Simulation summary

GGA-PBEsol predicts that a neutral S vacancy (site 3 of 3) in Zn5S3Se2 (Cm) (30-atom cell, from the pure elements) has a formation enthalpy of 3.68 eV.
GGA-PBEsol gives a neutral S vacancy in antifluorite Na2S (Fm-3m) (48-atom cell, S-rich) a formation enthalpy of 4.02 eV.
r²SCAN gives a neutral Mg vacancy in wurtzite MgO (P63mc) (36-atom cell, Mg-rich) (remark: doubtful: it includes the strain energy of another functional's geometry) a formation enthalpy of 9.27 eV.
r²SCAN gives the Sn_Ge[0] defect (next to 3 Ge and 1 Sn) in SnGe₄Si (P3m1) (24-site supercell, all Δμ = 0 relative to the elemental phases) a formation enthalpy of 0.14 eV.
PBEsol+D3(BJ) gives the V_O[0] defect (site 2 of 3) in theta-aluminum(III) oxide (C2/m) (30-atom simulation cell, Al-rich chemical potentials) (remark: doubtful: it includes the strain energy of another functional's geometry) a formation enthalpy of 1.30 eV.
r²SCAN predicts that the V_Pb[0] defect in SnPb₂Si₃Ge₆ (P31m) (36-site supercell, all Δμ = 0 relative to the elemental phases) has a formation enthalpy of 1.17 eV.
GGA-PBE predicts that the V_Si[0] defect (site 2 of 5) in CSi₇ (Amm2) (32-atom simulation cell, C-rich chemical potentials) has a formation enthalpy of 1.68 eV.
GGA-PBEsol gives the V_Mo[0] defect (site 1 of 2) in ordered W₀.₅Mo₀.₅N (P3m1) (32-site supercell, all Δμ = 0 relative to the elemental phases) a formation enthalpy of 0.90 eV.
r²SCAN gives the V_Ca[0] defect in orthorhombic calcium difluoride (24-atom simulation cell, F-rich chemical potentials) (remark: doubtful: it includes the strain energy of another functional's geometry) a formation enthalpy of 1.70 eV.
GGA-PBE gives the V_Fe[0] defect in alpha′-CoFe (32-atom simulation cell, Fe-rich chemical potentials) a formation enthalpy of 1.74 eV.
GGA-PBEsol gives a neutral C vacancy (site 2 of 3) in SnC (P63mc) (36-atom cell, Sn-rich) a formation enthalpy of 2.15 eV.
PET-OMAD-S (machine-learned potential) predicts that a neutral Ti-on-Hf antisite in HfTi2N3 (P-3m1) (24-atom cell, from the pure elements) has a formation enthalpy of -0.07 eV.
r²SCAN gives the V_Be[0] defect in Be₂YNbSi₂ (P3̄m1) (24-site supercell, all Δμ = 0 relative to the elemental phases) a formation enthalpy of 0.77 eV.
WC predicts that the V_C[0] defect in Nb₃CN₂ (P6̄m2) (24-site supercell, all Δμ = 0 relative to the elemental phases) (remark: doubtful: it includes the strain energy of another functional's geometry) has a formation enthalpy of 2.06 eV.
GGA-PBE gives the Pᵢ[0] defect in ordered AlP₀.₂As₀.₈ (R3m) (30-site supercell, all Δμ = 0 relative to the elemental phases) a formation enthalpy of 2.60 eV.
LDA gives a neutral Pt vacancy in BaPtP (P213) (24-atom cell, from the pure elements) a formation enthalpy of 2.11 eV.
AM05 predicts that the V_Te[0] defect in LaSbTe (P4/nmm) (24-site supercell, all Δμ = 0 relative to the elemental phases) (remark: doubtful: it includes the strain energy of another functional's geometry) has a formation enthalpy of 2.64 eV.
MACE-MPA-0+D3(BJ) (machine-learned potential) gives the V_O[0] defect in rutile titanium(IV) oxide (P4₂/mnm) (24-atom simulation cell, O-rich chemical potentials) a formation enthalpy of 4.93 eV.
AM05 gives the Cd_Zn[0] defect in Cd₂MgZnS₃Te (Pm) (32-site supercell, all Δμ = 0 relative to the elemental phases) (remark: doubtful: it includes the strain energy of another functional's geometry) a formation enthalpy of 0.32 eV.
PBE+D3 gives the V_C[0] defect (next to 3 C and 1 Si) in SiC₃ (R3m) (-0.75% biaxial strain in the (0001) plane (cubic {111}), 28-atom supercell, Si-rich conditions) (remark: doubtful: it includes the strain energy of another functional's geometry) a formation enthalpy of 3.24 eV.
PET-OMat-S+D3(BJ) (machine-learned potential) predicts that the V_Sb[0] defect in ordered AlSb₀.₅As₀.₅ (P4̄m2) (32-site supercell, all Δμ = 0 relative to the elemental phases) has a formation enthalpy of 2.48 eV.
GGA-PBEsol predicts that the V_Ti[0] defect in rock-salt titanium(III) nitride (Fm3̄m) (32-atom simulation cell, Ti-rich chemical potentials) has a formation enthalpy of 3.92 eV.
r²SCAN gives the V_Te[0] defect (site 2 of 2) in scandium monotelluride (ScTe) (P6₃/mmc) (32-atom simulation cell, Te-rich chemical potentials) a formation enthalpy of 3.85 eV.
GGA-PBEsol gives the V_N[0] defect (next to 4 Hf and 2 Zr) in ordered Hf₀.₅Zr₀.₅N (P4/mmm) (biaxially strained by -0.8% in the (001) plane, supercell of 32 atoms, pure-element chemical potentials) a formation enthalpy of 3.60 eV.